At the LDA level, a sheet of InGa5Se2S4 [Cm] (1 layer) (remark: doubtful) shows an electron affinity of 4.41 eV.
At the LDA level, a 2D sheet of HfSnPtS₆ [#149] (2L) shows an electron affinity of 5.29 eV.
At the LDA level, the (100) face of SrReO₃ [#12] (film thickness 12.3 Å) shows an electron affinity of 2.96 eV.
According to r²SCAN, the (110) face of CdHgTe₂ [#122] (film thickness 9.2 Å) has an electron affinity of 4.02 eV.
At the HSEsol level, the (112̄0) face of KClF₂ [#166] (film thickness 8.6 Å) shows an electron affinity of 2.35 eV.
According to vdW-DF2, the (100) face of InCrO₃ [#62] (film thickness 10.7 Å) (remark: not the ground state) has an electron affinity of 5.12 eV.
According to HSEsol, the (100) surface of Cs2AgAuCl2Br4 [I4/mmm] (3.8 Å film) has an electron affinity of 4.76 eV.
At the SCAN+rVV10 level, a sheet of Hf3ZrS2Se6 shows an electron affinity of 5.07 eV.
At the r²SCAN level, the (010) face of LiC₂HO₂ [#2] (film thickness 4.7 Å) shows an electron affinity of 3.25 eV.
According to HSE12s, neutral antisite zirconium on the tellurium sublattice (ZrTe) in a sheet of ZrTe (36 atoms/cell) (remark: doubtful) has an electron affinity of 3.71 eV.
At the MGGAC level, the (010) face of Al₂Te₃ [#9] (film thickness 19.0 Å) shows an electron affinity of 3.87 eV.
According to PBEsol+D3(BJ), the (100) face of Cs₂CaCl₂I₂ [#139] (film thickness 5.4 Å) has an electron affinity of 0.82 eV.